1. low-density amorphous InGaZnO$_4$ (4.75 g/cm³), O atom (bonded to 4 In; 2.49 Å from the defect) at an O vacancy holding two H (charge 0; as two H on metals; the missing O was bonded to 2 In and 1 Ga; nearest metals Ga at 1.9 Å, In at 2.3 Å, In at 2.3 Å, In at 3.5 Å and Zn at 4.0 Å): r2SCAN (remark: such values missed their lab check; a learned potential made the glass; the sign means little, as η is near 1) ¹⁷O quadrupolar coupling constant C_Q 1.89 MHz, asymmetry η$_Q$ of the quadrupole coupling tensor 0.90